First-principles data

1. Mo2Pt (C2/m): r2SCAN meta-GGA principal EFG component V_zz at the Pt site -4.22 ×10²¹ V/m², η of the EFG at Pt 0.20
2. Au2Mg2Pd3 (C2/m): r2SCAN meta-GGA principal EFG component V_zz at the Au site 11.3 ×10²¹ V/m², η of the EFG at Au 0.06
3. CaPt2Si2 (I4/mmm): r2SCAN meta-GGA principal EFG component V_zz at the Pt site -3.70 ×10²¹ V/m², η of the EFG at Pt 0.00
4. La6Ru2Rh (C2/m): r2SCAN meta-GGA principal EFG component V_zz at the Ru site -5.55 ×10²¹ V/m², η of the EFG at Ru 0.10, modulus of the ruthenium nuclear quadrupole coupling e²Qq/h 61.7 MHz, highest-frequency Ru NQR line 18.5 MHz, principal EFG component V_zz at the Rh site -6.52 ×10²¹ V/m², η of the EFG at Rh 0.12
5. Au2MnPt (P4/mmm): r2SCAN meta-GGA principal EFG component V_zz at the Au site 12.5 ×10²¹ V/m², η of the EFG at Au 0.55, modulus of the gold nuclear quadrupole coupling e²Qq/h 165 MHz, highest-frequency Au NQR line 86.7 MHz
6. Cs2O5Os (Fmm2): r²SCAN+rVV10 principal EFG component V_zz at the Os site -41.9 ×10²¹ V/m², η of the EFG at Os 0.60
7. YbPt3Ga2 (P6/mmm): r2SCAN meta-GGA principal EFG component V_zz at the Pt site -10.1 ×10²¹ V/m², η of the EFG at Pt 0.71
8. Ir2Y2Zn (C2/c): r2SCAN meta-GGA principal EFG component V_zz at the Ir site -33.7 ×10²¹ V/m², η of the EFG at Ir 0.53, modulus of the iridium nuclear quadrupole coupling e²Qq/h 665 MHz, highest-frequency Ir NQR line 348 MHz
9. CuMg3Sr (Pm-3m): r2SCAN meta-GGA principal EFG component V_zz at the Mg site -2.83 ×10²¹ V/m², η of the EFG at Mg 0.00, modulus of the magnesium nuclear quadrupole coupling e²Qq/h 13.6 MHz, highest-frequency Mg NQR line 4.08 MHz
10. AuLiTe3Th (Cmcm): r²SCAN+rVV10 principal EFG component V_zz at the Au site 0.89 ×10²¹ V/m², η of the EFG at Au 0.15
11. Al3AuBa2Zn4 (P-4m2): r2SCAN meta-GGA principal EFG component V_zz at the Au site 29.2 ×10²¹ V/m², η of the EFG at Au 0.00
12. As4IrNi3Sr2 (P-4m2): r2SCAN meta-GGA principal EFG component V_zz at the Ir site -8.25 ×10²¹ V/m², η of the EFG at Ir 0.00
13. Ba3ScIrO6 (R-3c): r2SCAN meta-GGA principal EFG component V_zz at the Ir site 3.35 ×10²¹ V/m², η of the EFG at Ir 0.00, modulus of the iridium nuclear quadrupole coupling e²Qq/h 66.1 MHz, highest-frequency Ir NQR line 33.1 MHz
14. AuBa2Te3 (Cmcm): r²SCAN+rVV10 principal EFG component V_zz at the Au site -3.87 ×10²¹ V/m², η of the EFG at Au 0.72, modulus of the gold nuclear quadrupole coupling e²Qq/h 51.1 MHz, highest-frequency Au NQR line 27.7 MHz
15. BaFeH6Rb (F-43m): r2SCAN meta-GGA principal EFG component V_zz at the Rb site 0.57 ×10²¹ V/m², η of the EFG at Rb 0.00, modulus of the rubidium nuclear quadrupole coupling e²Qq/h 1.84 MHz, highest-frequency Rb NQR line 0.921 MHz, principal EFG component V_zz at the Ba site 2.27 ×10²¹ V/m², η of the EFG at Ba 0.00
16. AuMg8Rh2 (C2/m): r2SCAN meta-GGA principal EFG component V_zz at the Au site -13.6 ×10²¹ V/m², η of the EFG at Au 0.91, modulus of the gold nuclear quadrupole coupling e²Qq/h 179 MHz, highest-frequency Au NQR line 101 MHz
17. Y3PtIn3Si2 (P-62m): r2SCAN meta-GGA principal EFG component V_zz at the Pt site 1.31 ×10²¹ V/m², η of the EFG at Pt 0.00
18. YPdPtZn (R3m): r2SCAN meta-GGA principal EFG component V_zz at the Pt site 17.9 ×10²¹ V/m², η of the EFG at Pt 0.00
19. LuO6OsSr2 (P21/c): r2SCAN meta-GGA principal EFG component V_zz at the Os site 0.95 ×10²¹ V/m², η of the EFG at Os 0.77, modulus of the osmium nuclear quadrupole coupling e²Qq/h 19.7 MHz, highest-frequency Os NQR line 10.8 MHz
20. Al4AuBa2Pt (Amm2): r2SCAN meta-GGA principal EFG component V_zz at the Pt site 18.0 ×10²¹ V/m², η of the EFG at Pt 0.57, principal EFG component V_zz at the Au site 17.0 ×10²¹ V/m², η of the EFG at Au 0.40, modulus of the gold nuclear quadrupole coupling e²Qq/h 224 MHz, highest-frequency Au NQR line 115 MHz
21. InPt2U2 (P4/mbm): r2SCAN meta-GGA principal EFG component V_zz at the Pt site 28.1 ×10²¹ V/m², η of the EFG at Pt 0.42
22. Ga2Ir2Ta2Zr (R-3m): r2SCAN meta-GGA principal EFG component V_zz at the Ir site 9.18 ×10²¹ V/m², η of the EFG at Ir 0.00, modulus of the iridium nuclear quadrupole coupling e²Qq/h 181 MHz, highest-frequency Ir NQR line 90.6 MHz
23. Cs2Hg2P2Se6 (C2/m): r²SCAN+rVV10 principal EFG component V_zz at the Hg site 46.8 ×10²¹ V/m², η of the EFG at Hg 0.05
24. MgNbPt6 (P4/mmm): r2SCAN meta-GGA principal EFG component V_zz at the Nb site -0.07 ×10²¹ V/m²
25. IrPtRuV (Pmmm): r2SCAN meta-GGA principal EFG component V_zz at the Pt site -2.72 ×10²¹ V/m², η of the EFG at Pt 0.76
26. Au4SbSn (F-43m): r2SCAN meta-GGA principal EFG component V_zz at the Au site -27.5 ×10²¹ V/m², η of the EFG at Au 0.00, modulus of the gold nuclear quadrupole coupling e²Qq/h 364 MHz, highest-frequency Au NQR line 182 MHz
27. Au2IrY3Zn3 (P-62m): r2SCAN meta-GGA principal EFG component V_zz at the Au site 8.26 ×10²¹ V/m², η of the EFG at Au 0.00, modulus of the gold nuclear quadrupole coupling e²Qq/h 109 MHz, highest-frequency Au NQR line 54.6 MHz
28. Cl6HgMnTl2 (C2/m): r²SCAN+U+rVV10 principal EFG component V_zz at the Hg site -12.2 ×10²¹ V/m², η of the EFG at Hg 0.42, modulus of the mercury nuclear quadrupole coupling e²Qq/h 114 MHz, highest-frequency Hg NQR line 58.6 MHz
29. Au2Cu5Zn (I4/mmm): r2SCAN meta-GGA principal EFG component V_zz at the Au site -1.39 ×10²¹ V/m², η of the EFG at Au 0.00, modulus of the gold nuclear quadrupole coupling e²Qq/h 18.3 MHz, highest-frequency Au NQR line 9.16 MHz
30. AuLa2Pt (P21/m): r2SCAN meta-GGA principal EFG component V_zz at the Pt site 17.1 ×10²¹ V/m², η of the EFG at Pt 0.91, principal EFG component V_zz at the Au site 21.0 ×10²¹ V/m², η of the EFG at Au 0.44, modulus of the gold nuclear quadrupole coupling e²Qq/h 278 MHz, highest-frequency Au NQR line 144 MHz
31. FePdAu2 (P4/mmm): r2SCAN meta-GGA principal EFG component V_zz at the Au site -0.63 ×10²¹ V/m², η of the EFG at Au 0.00, modulus of the gold nuclear quadrupole coupling e²Qq/h 8.39 MHz, highest-frequency Au NQR line 4.20 MHz
32. Fe3Pd12Au (P4/mmm): r2SCAN meta-GGA principal EFG component V_zz at the Au site 3.10 ×10²¹ V/m², η of the EFG at Au 0.00, modulus of the gold nuclear quadrupole coupling e²Qq/h 41.0 MHz, highest-frequency Au NQR line 20.5 MHz